Ni3Si (Pm-3m), interstitial C by r²SCAN → volume that one added C atom takes up 9.9 Å³
IrSi64 (R-3m, No. 166), C interstitial (C_i) by r²SCAN → volume that one added C atom takes up 9.6 Å³, change of the cell's net moment with one C atom added 0.99 μB
PtSi64 (R-3m, No. 166), C interstitial (C_i) by r²SCAN → volume that one added C atom takes up 8.6 Å³, change of the cell's net moment with one C atom added 0.00 μB
Ba2Zn2P3 (C2/m), interstitial C by r²SCAN+rVV10 → volume that one added C atom takes up 32.6 Å³, change of the cell's net moment with one C atom added 0.00 μB
CdZn3Te4 (P-43m, No. 215), C interstitial (C_i) by r²SCAN+rVV10 → volume that one added C atom takes up 5.3 Å³, change of the cell's net moment with one C atom added 0.00 μB
CdZn4Te4Se (Imm2), interstitial C by r²SCAN+rVV10 → volume that one added C atom takes up 7.7 Å³, change of the cell's net moment with one C atom added 0.00 μB
SiO2 (I-42d), interstitial C by r²SCAN (remark: with one O atom pushed out of its site) → volume that one added C atom takes up 18.1 Å³
Cu3Ag (P4/nmm, No. 129), C interstitial (C_i) by r²SCAN → volume that one added C atom takes up 15.0 Å³, change of the cell's net moment with one C atom added 0.00 μB